{"compound": "Ru7Sn3", "space_group": "C2/m", "method": "r2SCAN+SOC", "remark": "doubtful: it includes the strain energy of another functional's geometry", "formation enthalpy [eV per atom]": 0.19}
{"compound": "K2CaI4", "space_group": "I4/mmm", "method": "HSE06", "formation enthalpy [eV per atom]": -1.70}
{"compound": "ZnPdHf2", "space_group": "Fm-3m", "method": "PET-MAD-S 1.6 (machine-learned potential)", "formation enthalpy [eV per atom]": -0.35}
{"compound": "SnPbSTe", "space_group": "P4/mmm", "method": "PBEsol", "formation enthalpy [eV per atom]": -0.34}
{"compound": "Sn4ZnPt2", "space_group": "R-3m", "method": "r2SCAN", "formation enthalpy [eV per atom]": -0.39}
{"compound": "Al5Co2Ta", "space_group": "I4/mmm", "method": "MS-PBEl", "formation enthalpy [eV per atom]": -0.46}
{"compound": "Ta3Mo4", "space_group": "I4/mmm", "method": "PBEsol", "formation enthalpy [eV per atom]": -0.19}
{"compound": "SbP3", "space_group": "R3", "method": "LDA", "formation enthalpy [eV per atom]": 0.08}